{"formula": "gas-phase dissociation ZrCl2(OMe)2⁺ → ZrCl2(OMe) + OCH3⁺ (rearranged)", "xc": "ωB97M-V//ωB97X-D3(BJ)", "remark": "not checked against measurements", "reaction energy for dissociation at 0 K [eV]": 2.07}
{"formula": "gas-phase dissociation SnMe2Br⁺ → SnMe2 + Br⁺", "xc": "ωB97M-V//ωB97X-D3(BJ)", "remark": "not checked against measurements", "reaction energy for dissociation at 0 K [eV]": 7.19}